Simulation summary

Crystal & Symmetry & Case & Functional & Remark & Result \\
\hline
amorphous SiO$_2$ surface with a coverage of 4.1 OH/nm² & - & etch step (*O)SiF3 + HF(g) + MeOH(g) → *OH + CH3OH(g) + SiF4(g) (HF breaking the last Si-O back bond, with MeOH as the proton's relay; once the site has reacted with 2 HF), Si center with bond distances of 1.56, 1.57 and 1.57 Å to F and 1.60 Å to O before reaction, 1.60 Å bond cleaved, 1.45 nm² simulation cell & rev-vdW-DF2//r²SCAN+rVV10 & not checked against measurements; one patch of a glass that a learned potential made; one site of one small amorphous model; the surface is metastable, as it has a lower form & coadsorption energy E$_{coads}$ of both reactant molecules (negative = bound) -1.26 eV; reaction energy from separated reactants to separated products 0.08 eV; energy of the separated products relative to the separated reactants for the best site found -0.24 eV; reaction energy from separated reactants to adsorbed products -0.84 eV \\
fluorinated (001)-oriented m-HfO$_2$ slab with 7.6 bridge-bonded F atoms per nm² & - & O atom (bonded to 2 H, and to Hf of the surface; donating an H bond to O) of intact adsorbed H2O, coverage = 0.95/nm2 & HSE06 ΔSCF on r²SCAN+rVV10 geometries & not checked against measurements; one of several forms of this termination; the surface is metastable, as it has a lower form & shift in O 1s core ionisation energy relative to oxygen attached to 2 H in H$_2$O gas 0.19 eV \\
wurtzite gallium(III) nitride & - & Be$_{\mathrm{Ga}}$-Sc$_{\mathrm{Ga}}$ complex, in the q = -1 charge state & r2SCAN meta-GGA & such values missed their lab check & N 1s E$_B$(defective) − E$_B$(pristine) in the initial-state picture for an atom 1.1 Å from the defect centre -1.38 eV; N 1s E$_B$(defective) − E$_B$(pristine) in the initial-state picture for an atom 2.0 Å from the defect centre -0.69 eV; initial-state N 1s core-level binding-energy shift relative to the perfect crystal, averaged over 2 atoms 2.7 Å from the defect center -0.84 eV; initial-state N 1s core-level binding-energy shift relative to the perfect crystal, averaged over 2 atoms 2.9 Å from the defect center -0.85 eV; N 1s E$_B$(defective) − E$_B$(pristine) in the initial-state picture for an atom 3.5 Å from the defect centre -0.67 eV \\
amorphous InZnO_x (In/Zn = 2/1) & - & O atom (of a hydroxyl; neighbours Zn at 1.96 Å (which has 4 O), Zn at 2.06 Å (4 O), In at 2.24 Å (5 O); H at 0.979 Å; 0.98 Å from the defect) at interstitial H (charge -1; as a hydroxyl; nearest metals Zn at 2.2 Å, In at 2.3 Å, In at 2.4 Å, In at 2.6 Å and Zn at 2.7 Å) & r2SCAN meta-GGA & not checked against measurements; a learned potential made the glass; it may ionize in a larger cell; metals trap two of the electrons, and in HSE06 such forms are almost never as stable as charge +1; includes a lasting rearrangement of the glass; without the cell's charged background, about 0.2 eV higher per unit of positive charge; with the core hole its sign may differ & O 1s XPS binding energy shift (initial-state approximation) referenced to the mean of all O sites in the defect-free film 1.24 eV; initial-state chemical shift of the O 1s XPS binding energy from the same atom's defect-free value 0.88 eV \\
amorphous Al$_2$O$_3$ with a surface OH density of 7.2 nm⁻² & - & W atom (in F5W; bonded to 5 F, and to O of the surface) of the adsorbed product of the step O-H* + WF6 → O-WF5* + HF, coverage = 0.90/nm2 & PBEsol ΔSCF on r²SCAN+rVV10 geometries & not checked against measurements; one small patch, and a learned potential made the glass; the surface is metastable, as it has a lower form; the product may have lower forms; less sure, as electrons probably drifted into a level that the hole pulls down; less sure for a transition metal in a compound & shift in W 4f7/2 core ionisation energy relative to tungsten attached to 6 F in WF$_6$ gas -3.13 eV \\
AlIr & Pm-3m & random distribution of Mg on the Al sublattice, c = 25.0/100 per lattice site, or 50% relative to Al sites only, static ions, directional average & r²SCAN + Kubo-Greenwood on PBEsol geometries & unreliable and perhaps mostly an artifact, as the method gives even the perfect crystal a sizable resistivity; spin-orbit coupling, which is left out, would probably raise it & residual electrical resistivity 5.8 uOhm cm; residual resistivity per unit defect concentration 0.23 μΩ cm per % of sites \\
zinc-blende GaAs & F-43m & Y on Ga's site, in its lowest form at each charge & DD-r²SCAN & - & relaxation volume in charge state 0 21.1 Å³; rate of change of formation energy with (001) in-plane biaxial tensile strain at charge 0 -113 meV/%; strain derivative of the defect formation energy under uniaxial tension along [110], charge state 0 -56 meV/% \\
amorphous phase of In-Ga-Zn-O with 2:1:3 cation stoichiometry & - & O atom (bonded to 3 In; 3.31 Å from the defect) at an O vacancy (charge +2; the missing O was bonded to 2 In and 2 Zn; nearest metals In at 2.4 Å, In at 2.4 Å, Zn at 2.6 Å, Zn at 3.4 Å and Zn at 3.5 Å) & r2SCAN meta-GGA & not checked against measurements; a learned potential made the glass; without the cell's charged background, about 0.2 eV higher per unit of positive charge; with the core hole its sign may differ & O 1s XPS binding energy shift (initial-state approximation) referenced to the mean of all O sites in the defect-free film 0.28 eV; initial-state chemical shift of the O 1s XPS binding energy from the same atom's defect-free value 0.48 eV \\
CH$_2$OH/Rh(111) (methylcyclopentadienyl precoverage 1.9 nm⁻²) & - & 1.57 nm² of surface per periodic cell & RPBE//rev-vdW-DF2 & the same calculation in rev-vdW-DF2 missed its lab check on clean surfaces; the clean surface's cell may differ in width & adsorption energy penalty vs. the clean surface (positive = weaker binding) 0.22 eV \\
B1 magnesia & - & B$_{\mathrm{Mg}}$-Li$_{\mathrm{Mg}}$ complex, minimum-energy configuration at every charge state & HSE06 hybrid DFT & the supercell may bias an open shell's anisotropy; not checked against measurements & P$_{min}$ (q = +1, E$_F$ at VBM), lowest principal value of the elastic dipole tensor P$_{ij}$ (P > 0 for expansion) -1.1 eV; intermediate principal value of the elastic dipole tensor (positive = expansive) for charge state +1, Fermi level at the VBM -0.3 eV; largest principal value of the elastic dipole tensor in charge state +1 with the Fermi level at the VBM (positive for lattice expansion) 7.2 eV \\
4H-SiC(000-1), with one H on each top C atom, after adsorbing 1.0 HF per nm² & - & 0.98 nm² cell & r²SCAN+rVV10 & a rebuilt layer, which a real surface needn't reach; on the hexagonally stacked one of this polytype's two terraces & broken back-bond count per simulation cell 1 \\
dissociation of adsorbed COOH into adsorbed CO and OH on Si/Ti-terminated C54-TiSi$_2$(131) (axis setting a < b < c) & - & - & harmonic transition-state theory on rev-vdW-DF2 & this method missed its lab check on barriers & log10 k$_f$(200 °C) in s⁻¹ 9.0; log10 k$_f$(300 °C) in s⁻¹ 9.8; log10 k$_f$(400 °C) in s⁻¹ 10.4; common logarithm of the rate constant of the back reaction in s⁻¹ per site, at 300 °C and unit coverages -3.4 \\
silicon impurity diffusion along the Σ7 [-111](321) STGB of FCC iridium & - & - & r2SCAN meta-GGA & this method missed its lab check & segregation energy relative to the most stable site in bulk Ir (negative = favourable) -0.91 eV \\
β-Ga2O3 & C2/m & C on O's site next to S on O's site, charge +1, spin 1/2, on the O site with 3 Ga at a mean 1.91 Å and the O site with 3 Ga at a mean 1.91 Å, about C1 symmetry, nucleus: Ga with 5 O at 1.92 to 2.02 Å, 2.64 Å from the atom with the most spin & HSE06 hybrid DFT & this charge is never the stable one; the isotropic part lacks core polarization & smallest-magnitude principal value of the ⁶⁹Ga hyperfine tensor 26.8 MHz; ⁶⁹Ga A-tensor eigenvalue of intermediate magnitude 26.9 MHz; largest-magnitude principal value of the ⁶⁹Ga hyperfine tensor 49.0 MHz \\
(2×1) Si(001) with Cl termination everywhere else & - & band of the bend of SiH bonded to two Cl and Si (the lower in wavenumber of 2 such; one mode per cell) at the reacting site after the step SiHCl3(g) → SiHCl2* + Cl* (at the two atoms of one dimer (bare Si and bare Si)), cell covering 2.4 square nanometres & r²SCAN+rVV10 & the product may have lower forms & ω$_{harm}$ 755 cm^-1 \\
RuCl4* on H-precovered Ru(0001), 11.8 H nm⁻² & - & supercell area of 1.02 nm² & r²SCAN+rVV10//rev-vdW-DF2 & the same calculation in rev-vdW-DF2 missed its lab check on clean surfaces; may be bound too weakly, as this method favours another spin & adsorption energy ΔE$_{ads}$ (exothermic negative) -4.45 eV \\
Sn-O bond breaking by HF(aq) in SnO$_2$ modeled as a Sn(OH)$_3$-OSn(OH)$_3$ cluster & - & 1 supplementary explicit water, [etchant] 1 mol/L, the new group coordinating to the metal as the first step & ωB97M-V/C-PCM//B3LYP-D4 & this method missed its lab check; includes the metal's uptake of water; the metal may hold too few waters; forms with a further bridge, which can be much lower, were left out & free energy of the product complex with respect to the isolated reactants at 25 °C -28.2 kJ/mol \\
gaseous Nb(O)H(OiPr)2⁺ & - & doublet, rearranged, cation of: hydridodiisopropoxooxoniobium & ωB97X-D3(BJ) & - & Nb-O distance (min.) 1.805 Å; Nb-H distance (min.) 2.800 Å \\
AgBiP$_2$S$_6$ monolayer isostructural with monolayer CuInP$_2$S$_6$ & - & relaxed from a polar start, dipole up & r²SCAN+rVV10 & it has no polar well & lattice constant 6.368 Å \\
F/NH-terminated a-Si$_3$N$_4$ (4.3 F/nm², 4.3 NH/nm²) & - & etch step (*N)2SiF2 + F2(g) → (*N)SiF3 + *NF (F2 breaking the Si-N back bond; once the site has reacted with 1 HF), at the Si atom initially bonded to two F (1.58, 1.58 Å) and two N (1.72, 1.74 Å), 1.74 Å bond cleaved, 1.16 nm² surface cell & HSE06-D3(BJ)//r²SCAN+rVV10 & not checked against measurements; its edge-sharing tetrahedra may be unusually reactive; one patch of a glass that a learned potential made; one site of one small amorphous model; the surface is metastable, as it has a lower form & ΔE$_{rxn}$ from isolated reactants to product -3.57 eV \\
OSG (SiCOH) with one methyl group per Si atom (modeled as Si$_{22}$C$_{22}$O$_{33}$H$_{66}$) & - & one Cl2 molecule, in the limiting constriction of one cell, whose centre lies 1.19 Å from the nearest atom of the undistorted network, shortest contact 2.64 Å for Cl···H & r²SCAN+rVV10 & not checked against measurements; the glass is a bond-switching model; for the intact gas, which may also react with the glass; what the saddle joins is unconfirmed; the barrier is only a lower bound for its path; one of the path's saddles is unconfirmed, so the barrier may be too low; a lower path may be missing & overall permeation barrier along the optimal minimum-energy path (MEP) through the glass, referenced to the isolated gas species 0.31 eV; activation energy for diffusion, from the most stable site to the top of the easiest path through the glass 0.74 eV; zero-point vibrational energy correction to the permeation barrier height 0.02 eV \\
nickel monosilicide (NiSi) & Pnma & P$_{\mathrm{i}}$ migration, kick-out ground state P_Si, highest-energy saddle point along [010], nearest neighbours of P: 4 Si, 6 Ni & r2SCAN meta-GGA & - & lowest of the three local vibrational mode energies of P (host atoms fixed) 38 meV; P LVM energy (middle of 3 modes, fixed host) 44 meV; highest of the three localised-mode energies of phosphorus (frozen host) 47 meV \\
surface step Al(C$_2$H$_5$)$_3$* + CuCl* → Al(C$_2$H$_5$)$_3$Cl* + Cu* on the Al/Cu-terminated (001) surface of η2-CuAl, indexed with b < c < a & - & - & harmonic transition-state theory on rev-vdW-DF2 & this method missed its lab check on barriers; only an estimate, as no saddle converged & log10 of the forward rate constant in site⁻¹ s⁻¹ at 200 °C and unit coverages 4.0; log10 of the forward rate constant in site⁻¹ s⁻¹ at 300 °C and unit coverages 5.4; log10 of the forward rate constant in site⁻¹ s⁻¹ at 400 °C and unit coverages 6.4; common logarithm of the rate constant of the back reaction in s⁻¹ per site, at 300 °C and unit coverages 8.8 \\
monoclinic zirconium oxide & - & As$_{\mathrm{O}}$, 4-fold Zr-coordinated O site, mean distance 2.21 Å, total magnetic moment 0 μB for q = +5 and 1 μB for q = +4, metastable configuration for q = +5 & DD-r²SCAN & it has rearranged away from the named sites; one charge is never the lowest (negative U); an unsure charge correction & E(+5/+4) - E$_{VBM}$ 2.09 eV; E$_{CBM}$ - E(+5/+4) 3.92 eV \\
Be and Sn co-doped wurtzite GaN (12.5% and 12.5% of cation sites, respectively) & - & zero pressure, single Ga$_{36}$Be$_6$Sn$_6$N$_{48}$ SQS realization, uniform (no nucleation or domain walls) switching through the layered hexagonal structure & DFT (PBEsol) & not checked against measurements & activation barrier for ferroelectric switching 396.0 meV per formula unit; total energy change on polarization reversal with the dopant configuration frozen 0.0 meV per formula unit; P$_s$ = ΔP/2 along the c axis 133.2 μC/cm2 \\
sinoite (disilicon dinitride oxide) & - & N$_{\mathrm{O}}$, net magnetization 2 μB (q = +1), 1 μB (q = 0), metastable geometry for q = 0 & HISS & the carrier changes its orbital on the way; such barriers missed their lab check, and real ones can be far lower & classical barrier for hole capture at charge state 0 (configuration-coordinate diagram) 0.04 eV; activation barrier for capture of a hole at charge 0, Marcus model 0.04 eV \\
zirconium orthosilicate (ZrSiO$_4$) & I4$_1$/amd & Pd$_{\mathrm{i}}$ & r2SCAN meta-GGA & - & nearest-neighbour distance d$_{NN}$ of Pd (neighbour: O), charge +4 1.97 Å; nearest-neighbour distance d$_{NN}$ of Pd (neighbour: O), charge +3 1.96 Å; nearest-neighbour distance d$_{NN}$ of Pd (neighbour: O), charge +1 2.04 Å; nearest-neighbour distance d$_{NN}$ of Pd (neighbour: O), charge 0 2.06 Å; nearest-neighbour distance d$_{NN}$ of Pd (neighbour: Si), charge -2 2.22 Å; nearest-neighbour distance d$_{NN}$ of Pd (neighbour: Si), charge -3 2.22 Å \\
bare Pt(111) surface & - & C atom (in CH3Al; bonded to 3 H and Al) of reacted AlMe3 (split into CH3Al (on Pt) and 2 × CH3 (on Pt)), coverage = 0.94/nm2 & RPBE ΔSCF on r²SCAN+rVV10 geometries & not checked against measurements; other products may be lower & vacuum-referenced C 1s BE shift (adsorbate-free substrate's work function added) from the vapor-phase AlMe3 value for C with bonds to 3 H and Al -0.55 eV \\
zincblende gallium(III) antimonide & - & H$_{\mathrm{i}}$, 1×10²⁰ cm⁻³ of defects in the +1 charge state, neglecting phonon-carrier scattering & r²SCAN + T-matrix and Boltzmann transport & this method missed its lab check on dopants that give free carriers; the defect's scattering is probably a little low; rough, as an atom is too loosely held to be harmonic & phonon heat conductivity at a temperature of 200 K 37.3 W m-1 K-1; phonon heat conductivity at a temperature of 400 K 19.6 W m-1 K-1; phonon heat conductivity at a temperature of 600 K 12.9 W m-1 K-1 \\
Ga-P co-doped m-Hf$_{0.5}$Zr$_{0.5}$O$_2$ (P21/c), 9.38 cat% Ga and 9.38 cat% P & - & fully relaxed, single Hf$_{13}$Zr$_{13}$Ga$_3$P$_3$O$_{64}$ SQS & DFT (PBEsol) & - & one third of the trace of the static dielectric tensor at fixed strain 18.7; ε$_{min}$^S (static, smallest principal value) 16.2; median principal value of the static relative permittivity tensor, constant strain 18.0; largest principal static ε$_r$ at constant strain 22.1 \\
regular nitrogen atom near the interface of Si$_3$N$_4$ on silicon(001) & - & 0.1 Å into the Si from interface 1, total charge +1, reaction: H in a bond of the channel → H on the interface's N & r2SCAN meta-GGA & one path at one site in one model; the products have a lower arrangement; not checked against measurements & reverse reaction barrier 1.16 eV; reaction energy -0.04 eV \\
reaction W((CH3)3CN)2(N(CH3)2)2(g) + CH3OH(g) → W(s) + HN(CH3)2(g) + CH3NCH2(g) + 2 CH3CN(g) + CO(g) + 4 CH4(g) & - & - & rev-vdW-DF2 & this method missed its lab check, putting depositions too far uphill & reaction energy (electronic) 3.28 eV; free energy change of the reaction at 200 °C, 1 bar of each gas -2.35 eV; free energy change of the reaction at 300 °C, 1 bar of each gas -3.39 eV; free energy change of the reaction at 400 °C, 1 bar of each gas -4.42 eV \\